Calculated properties

Q: What does r2SCAN give for the (114) surface plane of CdMgS2 in P-4m2 (top layer CdMgS2, then CdMgS2)?
A: The displacement of surface cadmium atoms away from the middle of the slab is -0.42 Å and the displacement of surface magnesium atoms away from the middle of the slab is -0.40 Å.

Q: What does r2SCAN give for the (110) surface plane of Ce3ClGa4 in I4/mcm (top layer half a plane of Ce2Cl2, then Ce)?
A: The displacement of surface chlorine atoms away from the middle of the slab is 0.15 Å and the displacement of surface cerium atoms away from the middle of the slab is -0.19 Å.